## PaPt3 in P6_3/mmc, #194
HSE06, intrinsic part, bands filled at 300 K results
spin Hall conductivity σ_SH from the HSE06 hybrid functional: 257 ħ/e S/cm
SHC for spin along the spin-current direction (HSE06): 48 ħ/e S/cm

## kotulskite (PdTe) in P63/mmc
HSE06, intrinsic part, bands filled at 300 K results
spin Hall conductivity σ_SH from the HSE06 hybrid functional: 38 ħ/e S/cm
SHC for spin along the spin-current direction (HSE06): 38 ħ/e S/cm

## HgBi2 in P-3m1, #164
HSE06, intrinsic part, bands filled at 300 K results
spin Hall conductivity σ_SH from the HSE06 hybrid functional: 979 ħ/e S/cm
SHC for spin along the spin-current direction (HSE06): 181 ħ/e S/cm